When tetragonal Ta$_{2}$B (tantalum boride) (space group I4/mcm) (r2SCAN structure) is calculated with PBEsol + Boltzmann transport with a constant mean free path (remark: not checked against measurements; the lattice has imaginary phonons at 295 K in one or more functionals), the relative resistivity change in a transverse magnetic field (orbital effect, averaged over three axes, B times mean free path of 100 T nm) is 1.1 %, the relative resistivity change in a transverse magnetic field (orbital effect, averaged over three axes, B times mean free path of 1000 T nm) is 30 %, the longitudinal orbital magnetoresistance Δρ/ρ at Bℓ = 100 T nm, averaged over three axes is 0.83 % and the longitudinal orbital magnetoresistance Δρ/ρ at Bℓ = 1000 T nm, averaged over three axes is 21 %.
When orthorhombic LuNiGe$_{3}$ (lutetium nickel germanide) (space group Cmmm) (r2SCAN structure, axes c < a < b) is calculated with HSE06 + Boltzmann transport with a constant mean free path (remark: not checked against measurements), the relative resistivity change in a transverse magnetic field (orbital effect, averaged over three axes, B times mean free path of 100 T nm) is 2.4 %, the relative resistivity change in a transverse magnetic field (orbital effect, averaged over three axes, B times mean free path of 1000 T nm) is 62 %, the longitudinal orbital magnetoresistance Δρ/ρ at Bℓ = 100 T nm, averaged over three axes is 0.87 % and the longitudinal orbital magnetoresistance Δρ/ρ at Bℓ = 1000 T nm, averaged over three axes is 16 %.
We ran LAK + Boltzmann transport with a constant mean free path on orthorhombic intermetallic Pt$_{5}$Al$_{3}$ (space group Pbam) (r2SCAN structure, axes c < a < b) (remark: not checked against measurements) and found that its relative resistivity change in a transverse magnetic field (orbital effect, averaged over three axes, B times mean free path of 100 T nm) is 1.3 %, its relative resistivity change in a transverse magnetic field (orbital effect, averaged over three axes, B times mean free path of 1000 T nm) is 38 %, its longitudinal orbital magnetoresistance Δρ/ρ at Bℓ = 100 T nm, averaged over three axes is 0.47 % and its longitudinal orbital magnetoresistance Δρ/ρ at Bℓ = 1000 T nm, averaged over three axes is 9.7 %.
When tetragonal Ta$_{5}$GeB$_{2}$ (space group I4/mcm) (r2SCAN structure) is calculated with r²SCAN + Boltzmann transport with a constant mean free path (remark: not checked against measurements), the relative resistivity change in a transverse magnetic field (orbital effect, averaged over three axes, B times mean free path of 100 T nm) is 2.0 %, the relative resistivity change in a transverse magnetic field (orbital effect, averaged over three axes, B times mean free path of 1000 T nm) is 56 %, the longitudinal orbital magnetoresistance Δρ/ρ at Bℓ = 100 T nm, averaged over three axes is 0.62 % and the longitudinal orbital magnetoresistance Δρ/ρ at Bℓ = 1000 T nm, averaged over three axes is 9.7 %.
We ran PBEsol + Boltzmann transport with a constant mean free path on tetragonal intermetallic Y$_{2}$MgCu$_{2}$ (space group P4/mbm) (r2SCAN structure) (remark: not checked against measurements) and found that its relative resistivity change in a transverse magnetic field (orbital effect, averaged over three axes, B times mean free path of 100 T nm) is 2.7 %, its relative resistivity change in a transverse magnetic field (orbital effect, averaged over three axes, B times mean free path of 1000 T nm) is 51 %, its longitudinal orbital magnetoresistance Δρ/ρ at Bℓ = 100 T nm, averaged over three axes is 1.3 % and its longitudinal orbital magnetoresistance Δρ/ρ at Bℓ = 1000 T nm, averaged over three axes is 17 %.
We ran HSE06 + Boltzmann transport with a constant mean free path on Zr3O (space group P6322) (r2SCAN structure) (remark: not checked against measurements) and found that its relative resistivity change in a transverse magnetic field (orbital effect, averaged over three axes, B times mean free path of 100 T nm) is 1.0 %, its relative resistivity change in a transverse magnetic field (orbital effect, averaged over three axes, B times mean free path of 1000 T nm) is 23 %, its longitudinal orbital magnetoresistance Δρ/ρ at Bℓ = 100 T nm, averaged over three axes is 0.52 % and its longitudinal orbital magnetoresistance Δρ/ρ at Bℓ = 1000 T nm, averaged over three axes is 9.6 %.
When orthorhombic intermetallic CaAuAl (space group Pnma) (r2SCAN structure, axes b < a < c) is calculated with r²SCAN with spin–orbit coupling + Boltzmann transport with a constant mean free path (remark: not checked against measurements), the relative resistivity change in a transverse magnetic field (orbital effect, averaged over three axes, B times mean free path of 100 T nm) is 2.2 %, the relative resistivity change in a transverse magnetic field (orbital effect, averaged over three axes, B times mean free path of 1000 T nm) is 52 %, the longitudinal orbital magnetoresistance Δρ/ρ at Bℓ = 100 T nm, averaged over three axes is 0.65 % and the longitudinal orbital magnetoresistance Δρ/ρ at Bℓ = 1000 T nm, averaged over three axes is 15 %.
When hexagonal Ti$_{5}$Ge$_{3}$ (titanium germanide) (space group P6$_{3}$/mcm) (r2SCAN structure) is calculated with PBEsol + Boltzmann transport with a constant mean free path (remark: not checked against measurements), the relative resistivity change in a transverse magnetic field (orbital effect, averaged over three axes, B times mean free path of 100 T nm) is 1.3 %, the relative resistivity change in a transverse magnetic field (orbital effect, averaged over three axes, B times mean free path of 1000 T nm) is 34 %, the longitudinal orbital magnetoresistance Δρ/ρ at Bℓ = 100 T nm, averaged over three axes is 0.39 % and the longitudinal orbital magnetoresistance Δρ/ρ at Bℓ = 1000 T nm, averaged over three axes is 9.5 %.
We ran PBEsol + Boltzmann transport with a constant mean free path on hexagonal ScAgGe (scandium silver germanide) (space group P$\bar{6}$2m) (r2SCAN structure) (remark: not checked against measurements) and found that its relative resistivity change in a transverse magnetic field (orbital effect, averaged over three axes, B times mean free path of 100 T nm) is 3.1 %, its relative resistivity change in a transverse magnetic field (orbital effect, averaged over three axes, B times mean free path of 1000 T nm) is 94 %, its longitudinal orbital magnetoresistance Δρ/ρ at Bℓ = 100 T nm, averaged over three axes is 1.1 % and its longitudinal orbital magnetoresistance Δρ/ρ at Bℓ = 1000 T nm, averaged over three axes is 18 %.
We ran r²SCAN with spin–orbit coupling + Boltzmann transport with a constant mean free path on tetragonal Nb$_{5}$Ni$_{4}$P$_{4}$ (niobium nickel phosphide) (space group I4/m) (r2SCAN structure) (remark: not checked against measurements) and found that its relative resistivity change in a transverse magnetic field (orbital effect, averaged over three axes, B times mean free path of 100 T nm) is 2.4 %, its relative resistivity change in a transverse magnetic field (orbital effect, averaged over three axes, B times mean free path of 1000 T nm) is 63 %, its longitudinal orbital magnetoresistance Δρ/ρ at Bℓ = 100 T nm, averaged over three axes is 1.1 % and its longitudinal orbital magnetoresistance Δρ/ρ at Bℓ = 1000 T nm, averaged over three axes is 23 %.
We ran HSE06 + Boltzmann transport with a constant mean free path on tetragonal HfSiTe (space group P4/nmm) (r2SCAN structure) (remark: not checked against measurements; without dispersion, so weakly bound layers or chains may lie too far apart) and found that its relative resistivity change in a transverse magnetic field (orbital effect, averaged over three axes, B times mean free path of 100 T nm) is 3.2 %, its relative resistivity change in a transverse magnetic field (orbital effect, averaged over three axes, B times mean free path of 1000 T nm) is 96 %, its longitudinal orbital magnetoresistance Δρ/ρ at Bℓ = 100 T nm, averaged over three axes is 2.9 % and its longitudinal orbital magnetoresistance Δρ/ρ at Bℓ = 1000 T nm, averaged over three axes is 59 %.
When hexagonal intermetallic TaZn$_{2}$ (space group P6$_{3}$/mmc) (r2SCAN structure) is calculated with HSE06 + Boltzmann transport with a constant mean free path (remark: not checked against measurements), the relative resistivity change in a transverse magnetic field (orbital effect, averaged over three axes, B times mean free path of 100 T nm) is 1.5 %, the relative resistivity change in a transverse magnetic field (orbital effect, averaged over three axes, B times mean free path of 1000 T nm) is 52 %, the longitudinal orbital magnetoresistance Δρ/ρ at Bℓ = 100 T nm, averaged over three axes is 0.68 % and the longitudinal orbital magnetoresistance Δρ/ρ at Bℓ = 1000 T nm, averaged over three axes is 15 %.
When rhombohedral Pt$_{2}$Te$_{3}$ (platinum telluride) (space group R$\bar{3}$m) (r2SCAN structure) is calculated with r²SCAN with spin–orbit coupling + Boltzmann transport with a constant mean free path (remark: not checked against measurements; without dispersion, so weakly bound layers or chains may lie too far apart), the relative resistivity change in a transverse magnetic field (orbital effect, averaged over three axes, B times mean free path of 100 T nm) is 2.0 %, the relative resistivity change in a transverse magnetic field (orbital effect, averaged over three axes, B times mean free path of 1000 T nm) is 73 %, the longitudinal orbital magnetoresistance Δρ/ρ at Bℓ = 100 T nm, averaged over three axes is 2.7 % and the longitudinal orbital magnetoresistance Δρ/ρ at Bℓ = 1000 T nm, averaged over three axes is 78 %.
When hexagonal InTaS$_{2}$ (indium tantalum sulfide) (space group P6$_{3}$/mmc) (r2SCAN structure) is calculated with HSE06 + Boltzmann transport with a constant mean free path (remark: not checked against measurements; without dispersion, so weakly bound layers or chains may lie too far apart), the relative resistivity change in a transverse magnetic field (orbital effect, averaged over three axes, B times mean free path of 100 T nm) is 1.5 %, the relative resistivity change in a transverse magnetic field (orbital effect, averaged over three axes, B times mean free path of 1000 T nm) is 30 %, the longitudinal orbital magnetoresistance Δρ/ρ at Bℓ = 100 T nm, averaged over three axes is 0.39 % and the longitudinal orbital magnetoresistance Δρ/ρ at Bℓ = 1000 T nm, averaged over three axes is 7.0 %.
We ran HSE06 + Boltzmann transport with a constant mean free path on ullmannite-type NiSbSe (r2SCAN structure) (remark: not checked against measurements) and found that its relative resistivity change in a transverse magnetic field (orbital effect, averaged over three axes, B times mean free path of 100 T nm) is 1.2 %, its relative resistivity change in a transverse magnetic field (orbital effect, averaged over three axes, B times mean free path of 1000 T nm) is 53 %, its longitudinal orbital magnetoresistance Δρ/ρ at Bℓ = 100 T nm, averaged over three axes is 0.83 % and its longitudinal orbital magnetoresistance Δρ/ρ at Bℓ = 1000 T nm, averaged over three axes is 26 %.
We ran r²SCAN + Boltzmann transport with a constant mean free path on orthorhombic YRhB$_{4}$ (yttrium rhodium boride) (space group Pbam) (r2SCAN structure, axes c < a < b) (remark: not checked against measurements) and found that its relative resistivity change in a transverse magnetic field (orbital effect, averaged over three axes, B times mean free path of 100 T nm) is 1.5 %, its relative resistivity change in a transverse magnetic field (orbital effect, averaged over three axes, B times mean free path of 1000 T nm) is 62 %, its longitudinal orbital magnetoresistance Δρ/ρ at Bℓ = 100 T nm, averaged over three axes is 0.58 % and its longitudinal orbital magnetoresistance Δρ/ρ at Bℓ = 1000 T nm, averaged over three axes is 12 %.
We ran PBEsol + Boltzmann transport with a constant mean free path on L12 Ni$_{3}$Si (r2SCAN structure) (remark: not checked against measurements) and found that its relative resistivity change in a transverse magnetic field (orbital effect, averaged over three axes, B times mean free path of 100 T nm) is 0.76 %, its relative resistivity change in a transverse magnetic field (orbital effect, averaged over three axes, B times mean free path of 1000 T nm) is 33 %, its longitudinal orbital magnetoresistance Δρ/ρ at Bℓ = 100 T nm, averaged over three axes is 0.086 % and its longitudinal orbital magnetoresistance Δρ/ρ at Bℓ = 1000 T nm, averaged over three axes is 1.7 %.
When orthorhombic Y$_{2}$ReC$_{2}$ (yttrium rhenium carbide) (space group Pnma) (r2SCAN structure, axes b < a < c) is calculated with LAK + Boltzmann transport with a constant mean free path (remark: not checked against measurements), the relative resistivity change in a transverse magnetic field (orbital effect, averaged over three axes, B times mean free path of 100 T nm) is 1.9 %, the relative resistivity change in a transverse magnetic field (orbital effect, averaged over three axes, B times mean free path of 1000 T nm) is 41 %, the longitudinal orbital magnetoresistance Δρ/ρ at Bℓ = 100 T nm, averaged over three axes is 0.87 % and the longitudinal orbital magnetoresistance Δρ/ρ at Bℓ = 1000 T nm, averaged over three axes is 18 %.
We ran r²SCAN + Boltzmann transport with a constant mean free path on orthorhombic K (space group Cmcm) (r2SCAN structure, axes a < b < c) (remark: not checked against measurements; in the main functional it relaxed into a higher symmetry) and found that its relative resistivity change in a transverse magnetic field (orbital effect, averaged over three axes, B times mean free path of 100 T nm) is 0.60 %, its relative resistivity change in a transverse magnetic field (orbital effect, averaged over three axes, B times mean free path of 1000 T nm) is 8.3 %, its longitudinal orbital magnetoresistance Δρ/ρ at Bℓ = 100 T nm, averaged over three axes is 0.005 % and its longitudinal orbital magnetoresistance Δρ/ρ at Bℓ = 1000 T nm, averaged over three axes is 0.009 %.
When ThCr2Si2-type Ru$_{2}$BaAs$_{2}$ (r2SCAN structure) is calculated with r²SCAN + Boltzmann transport with a constant mean free path (remark: not checked against measurements), the relative resistivity change in a transverse magnetic field (orbital effect, averaged over three axes, B times mean free path of 100 T nm) is 0.43 %, the relative resistivity change in a transverse magnetic field (orbital effect, averaged over three axes, B times mean free path of 1000 T nm) is 24 %, the longitudinal orbital magnetoresistance Δρ/ρ at Bℓ = 100 T nm, averaged over three axes is 0.14 % and the longitudinal orbital magnetoresistance Δρ/ρ at Bℓ = 1000 T nm, averaged over three axes is 4.7 %.
When LuRhGe (space group Pnma) (r2SCAN structure, axes b < a < c) is calculated with r²SCAN with spin–orbit coupling + Boltzmann transport with a constant mean free path (remark: not checked against measurements), the relative resistivity change in a transverse magnetic field (orbital effect, averaged over three axes, B times mean free path of 100 T nm) is 1.0 %, the relative resistivity change in a transverse magnetic field (orbital effect, averaged over three axes, B times mean free path of 1000 T nm) is 28 %, the longitudinal orbital magnetoresistance Δρ/ρ at Bℓ = 100 T nm, averaged over three axes is 0.33 % and the longitudinal orbital magnetoresistance Δρ/ρ at Bℓ = 1000 T nm, averaged over three axes is 8.9 %.
We ran r²SCAN + Boltzmann transport with a constant mean free path on Th3P4-type La$_{3}$Te$_{4}$ (r2SCAN structure) (remark: not checked against measurements; without dispersion, so weakly bound layers or chains may lie too far apart) and found that its relative resistivity change in a transverse magnetic field (orbital effect, averaged over three axes, B times mean free path of 100 T nm) is 0.70 %, its relative resistivity change in a transverse magnetic field (orbital effect, averaged over three axes, B times mean free path of 1000 T nm) is 15 %, its longitudinal orbital magnetoresistance Δρ/ρ at Bℓ = 100 T nm, averaged over three axes is 0.38 % and its longitudinal orbital magnetoresistance Δρ/ρ at Bℓ = 1000 T nm, averaged over three axes is 5.9 %.
We ran LAK + Boltzmann transport with a constant mean free path on LiIrB (space group Fddd) (r2SCAN structure, axes a < b < c) (remark: not checked against measurements) and found that its relative resistivity change in a transverse magnetic field (orbital effect, averaged over three axes, B times mean free path of 100 T nm) is 1.3 %, its relative resistivity change in a transverse magnetic field (orbital effect, averaged over three axes, B times mean free path of 1000 T nm) is 54 %, its longitudinal orbital magnetoresistance Δρ/ρ at Bℓ = 100 T nm, averaged over three axes is 0.44 % and its longitudinal orbital magnetoresistance Δρ/ρ at Bℓ = 1000 T nm, averaged over three axes is 8.1 %.
We ran LAK + Boltzmann transport with a constant mean free path on Zr5Sn3C (space group P63/mcm) (r2SCAN structure) (remark: not checked against measurements) and found that its relative resistivity change in a transverse magnetic field (orbital effect, averaged over three axes, B times mean free path of 100 T nm) is 2.6 %, its relative resistivity change in a transverse magnetic field (orbital effect, averaged over three axes, B times mean free path of 1000 T nm) is 56 %, its longitudinal orbital magnetoresistance Δρ/ρ at Bℓ = 100 T nm, averaged over three axes is 1.3 % and its longitudinal orbital magnetoresistance Δρ/ρ at Bℓ = 1000 T nm, averaged over three axes is 17 %.
When orthorhombic Al$_{4}$Sr$_{10}$Si$_{6}$O (space group Immm) (r2SCAN structure, axes a < b < c) is calculated with LAK + Boltzmann transport with a constant mean free path (remark: not checked against measurements), the relative resistivity change in a transverse magnetic field (orbital effect, averaged over three axes, B times mean free path of 100 T nm) is 1.7 %, the relative resistivity change in a transverse magnetic field (orbital effect, averaged over three axes, B times mean free path of 1000 T nm) is 92 %, the longitudinal orbital magnetoresistance Δρ/ρ at Bℓ = 100 T nm, averaged over three axes is 1.0 % and the longitudinal orbital magnetoresistance Δρ/ρ at Bℓ = 1000 T nm, averaged over three axes is 42 %.
We ran r²SCAN + Boltzmann transport with a constant mean free path on cubic intermetallic Pd$_{3}$Ga$_{7}$ (space group Im$\bar{3}$m) (r2SCAN structure) (remark: not checked against measurements) and found that its relative resistivity change in a transverse magnetic field (orbital effect, averaged over three axes, B times mean free path of 100 T nm) is 3.4 %, its relative resistivity change in a transverse magnetic field (orbital effect, averaged over three axes, B times mean free path of 1000 T nm) is 64 %, its longitudinal orbital magnetoresistance Δρ/ρ at Bℓ = 100 T nm, averaged over three axes is 2.3 % and its longitudinal orbital magnetoresistance Δρ/ρ at Bℓ = 1000 T nm, averaged over three axes is 36 %.
We ran HSE06 + Boltzmann transport with a constant mean free path on monoclinic intermetallic Zr$_{2}$Ni$_{7}$ (space group C2/m) (r2SCAN structure, axes a < c < b) (remark: not checked against measurements) and found that its relative resistivity change in a transverse magnetic field (orbital effect, averaged over three axes, B times mean free path of 100 T nm) is 2.4 %, its relative resistivity change in a transverse magnetic field (orbital effect, averaged over three axes, B times mean free path of 1000 T nm) is 60 %, its longitudinal orbital magnetoresistance Δρ/ρ at Bℓ = 100 T nm, averaged over three axes is 1.2 % and its longitudinal orbital magnetoresistance Δρ/ρ at Bℓ = 1000 T nm, averaged over three axes is 21 %.
We ran r²SCAN + Boltzmann transport with a constant mean free path on cubic HfRuSb (hafnium ruthenium antimonide) (space group F$\bar{4}$3m) (r2SCAN structure) (remark: not checked against measurements) and found that its relative resistivity change in a transverse magnetic field (orbital effect, averaged over three axes, B times mean free path of 100 T nm) is 0.50 %, its relative resistivity change in a transverse magnetic field (orbital effect, averaged over three axes, B times mean free path of 1000 T nm) is 20 %, its longitudinal orbital magnetoresistance Δρ/ρ at Bℓ = 100 T nm, averaged over three axes is 0.38 % and its longitudinal orbital magnetoresistance Δρ/ρ at Bℓ = 1000 T nm, averaged over three axes is 14 %.
When Sr3Ir4Sn4 (space group I-43m) (r2SCAN structure) is calculated with LAK + Boltzmann transport with a constant mean free path (remark: not checked against measurements), the relative resistivity change in a transverse magnetic field (orbital effect, averaged over three axes, B times mean free path of 100 T nm) is 2.2 %, the relative resistivity change in a transverse magnetic field (orbital effect, averaged over three axes, B times mean free path of 1000 T nm) is 75 %, the longitudinal orbital magnetoresistance Δρ/ρ at Bℓ = 100 T nm, averaged over three axes is 1.5 % and the longitudinal orbital magnetoresistance Δρ/ρ at Bℓ = 1000 T nm, averaged over three axes is 28 %.
When LiC6 (space group P6/mmm) (r2SCAN structure) is calculated with r²SCAN + Boltzmann transport with a constant mean free path (remark: not checked against measurements), the relative resistivity change in a transverse magnetic field (orbital effect, averaged over three axes, B times mean free path of 100 T nm) is 0.52 %, the relative resistivity change in a transverse magnetic field (orbital effect, averaged over three axes, B times mean free path of 1000 T nm) is 16 %, the longitudinal orbital magnetoresistance Δρ/ρ at Bℓ = 100 T nm, averaged over three axes is 0.12 % and the longitudinal orbital magnetoresistance Δρ/ρ at Bℓ = 1000 T nm, averaged over three axes is 4.9 %.
When tetragonal CaZn$_{2}$Si$_{2}$ (calcium zinc silicide) (space group I4/mmm) (r2SCAN structure) is calculated with PBEsol + Boltzmann transport with a constant mean free path (remark: not checked against measurements), the relative resistivity change in a transverse magnetic field (orbital effect, averaged over three axes, B times mean free path of 100 T nm) is 3.1 %, the relative resistivity change in a transverse magnetic field (orbital effect, averaged over three axes, B times mean free path of 1000 T nm) is 78 %, the longitudinal orbital magnetoresistance Δρ/ρ at Bℓ = 100 T nm, averaged over three axes is 1.5 % and the longitudinal orbital magnetoresistance Δρ/ρ at Bℓ = 1000 T nm, averaged over three axes is 22 %.
We ran LAK + Boltzmann transport with a constant mean free path on Cu2ZrIn (space group Fm-3m) (r2SCAN structure) (remark: not checked against measurements) and found that its relative resistivity change in a transverse magnetic field (orbital effect, averaged over three axes, B times mean free path of 100 T nm) is 0.19 %, its relative resistivity change in a transverse magnetic field (orbital effect, averaged over three axes, B times mean free path of 1000 T nm) is 11 %, its longitudinal orbital magnetoresistance Δρ/ρ at Bℓ = 100 T nm, averaged over three axes is 0.27 % and its longitudinal orbital magnetoresistance Δρ/ρ at Bℓ = 1000 T nm, averaged over three axes is 14 %.